HSE06 ΔSCF on r2SCAN+rVV10 geometries run on am-SiO2 with a surface concentration of 4.1 Si-CH3 moieties per nm², C atom (in C5H2F6O2; bonded to H and 2 C) of reacted hexafluoroacetylacetone (enol) (turned into C6H5F6O2 (with CH3 from the slab, on Si)), adsorbed at an areal density of 0.69/nm² (remark: its lab check passed, but had no case like this; one small patch, and a learned potential made the glass; other products may be lower) finished: C 1s core ionization energy (relative to the vacuum level of the surface with no adsorbate, calibrated using one experimental peak) = 289.98 eV